Crystal & Space group & Method & Computed smallest valence-to-conduction band separation at the same k-point [eV] & Z_VBM & Z factor at the conduction band edge & Computed band gap including spin-orbit coupling [eV] & Computed smallest direct gap including spin–orbit coupling (SOC) [eV] & measured \\
\hline
zinc-blende MgSe & F-43m & GW (G₀W₀@r²SCAN) & 4.63 & 0.79 & 0.83 & 4.51 & 4.51 & band gap 4.0 eV (zincblende) \\